| Crystal | Space group | Case | Theory | Result |
|---|---|---|---|---|
| Hf2ZrCN2 | P3m1 | +3% uniaxial strain along [11-20], other dimensions held | GGA-PBEsol | lowest ω<sub>opt</sub>(Γ) (< 0 if imaginary) 90.78 cm⁻¹ |
| Hf<sub>3</sub>SeS<sub>4</sub>Te | P1, no. 1 | - | r²SCAN+D3(BJ) | calculated VBM–CBM gap 0.91 eV |
| ScPt<sub>2</sub>Ag | I4/mmm, no. 139 | - | r²SCAN | average DOS within approximately ±0.2 eV of the Fermi level 0.328 states/eV per atom; average Fermi velocity 6.563 10⁵ m/s; ħω_p (directional average) 5.011 eV; unscreened plasma energy in the basal plane 4.833 eV; c-axis Drude plasma frequency 5.351 eV; (ρλ)_avg over directions 14.29 10⁻¹⁶ Ω m² |
| KLiHgTe2 | I-4m2 | - | LDA | calculated VBM–CBM gap 0.43 eV |
| RbLiCdO<sub>2</sub> | C2/m, no. 12 | +3% equibiaxial strain in (001), other strain components zero | r²SCANh | calculated min. direct gap 2.378 eV |
| AuSiAs | R3m, no. 160 | - | PBE0 | calculated VBM–CBM gap 1.92 eV |
| Be<sub>2</sub>Nb | P6/mmm, no. 191 | - | GGA-PBEsol | (ρλ)_avg over directions 11.72 10⁻¹⁶ Ω m²; product of resistivity and electron mean free path in the ab plane 23.56 10⁻¹⁶ Ω m²; ρ<sub>0</sub> × λ (∥ c) 5.849 10⁻¹⁶ Ω m²; Poisson's ratio (Voigt–Reuss–Hill average) 0.182; speed of sound (longitudinal, polycrystalline) 7.977 km s⁻¹; polycrystalline shear wave velocity 4.973 km s⁻¹ |
| AuAlS<sub>2</sub> | P2/c, no. 13 | - | N12 | formation enthalpy -0.59 eV/atom |